DFT results

According to r2SCAN+rVV10, an O atom (in C8H8O2Ru; bonded to C, and to Ru of the surface; one of 2 alike) of reacted tricarbonyl(1,3-cyclohexadiene)ruthenium (split into C8H8O2Ru (on Ru) and CO (on Ru)) on bare Ru(0001) (coverage 0.99 per nm²) (remark: other products may be lower) has an internuclear distance of the oxygen-carbon bond of 1.24 Å, an adsorbate–substrate bond distance d(O–Ru) of 2.22 Å and a height h above the top non-H atom of the adsorbate-free slab of 2.2 Å. At the r2SCAN+rVV10 level, an O atom (in C2H3O2; bonded to C, and to Hf of the surface) of reacted acetic acid (split into C2H3O2 (on Hf) and H (on O)) on hydroxylated monoclinic HfO2(-111), with 2.3 terminal OH, 2.3 bridging OH and 2.3 H2O per nm² (coverage 0.76 per nm²) (remark: other products may be lower) shows an internuclear distance of the oxygen-carbon bond of 1.27 Å, an adsorbate–substrate bond distance d(O–Hf) of 2.14 Å and a height h above the top non-H atom of the adsorbate-free slab of 0.2 Å. At the r2SCAN+rVV10 level, an O atom (in C5MoO5; bonded to C) of the adsorbed product of the step Mo(CO)6 → Mo(CO)5* + CO on OH-terminated α-cristobalite SiO2(101) bearing 4.9 single Si–OH groups per square nanometer (adsorbed at an areal density of 0.61/nm²) (remark: the product may have lower forms) shows an internuclear distance of the oxygen-carbon bond of 1.15 Å and a height h above the top non-H atom of the adsorbate-free slab of 4.6 Å.